First-principles data

Within HSE06, interstitial Co in 3C-SiC (space group F-43m) (in the lowest form on its migration path) (remark: not checked against measurements) is found to have a relaxation volume of the defect with charge 0 of 8.5 Å3.
Hf incorporated on the Al sublattice in L12 Al3Sc (space group Pm-3m) was studied in r²SCAN (remark: not checked against measurements), where its trace of the relaxation volume tensor equals 11.9 Å3, its (dE_f/dε_∥)_min over orientations, (001) biaxial strain, tension positive equals -123 meV/%, its biaxial strain coefficient of the defect formation energy ((001) plane, tensile positive), highest value over all orientations equals -88 meV/%, its dE_f/dε for uniaxial stress ∥ [100] (ε > 0 in tension, min. over orientations) equals -65 meV/% and its maximum ∂E_form/∂ε over orientations, uniaxial tension along [100] with lateral relaxation equals -37 meV/%.